First-principles data

When Ge–O bond cleavage in Ge(OH)2F-OGe(OH)3 (a cluster model of GeO2) by H2O2 in aqueous solution with the reagent's O–O bond left intact (associative attack at 1 molar etchant, with 3 more water molecules included explicitly) is calculated with PBE0-D3(BJ)/SMD//B3LYP-D4 (remark: this method missed its lab check), the Gibbs energy of the reactant complex relative to the separated reactants (25 °C) is 6.4 kJ/mol, the Gibbs energy of the first transition state relative to the separated reactants (Ge-O forms and H transfer, 25 °C) is 25.3 kJ/mol, the Gibbs energy of the first intermediate relative to the separated reactants (adduct, 25 °C) is 21.1 kJ/mol, the Gibbs energy of the second transition state relative to the separated reactants (H transfer, 25 °C) is 29.7 kJ/mol, the Gibbs energy of the second intermediate relative to the separated reactants (adduct, 25 °C) is 32.8 kJ/mol and the Gibbs energy of the third transition state relative to the separated reactants (Ge-O breaks, 25 °C) is 39.9 kJ/mol.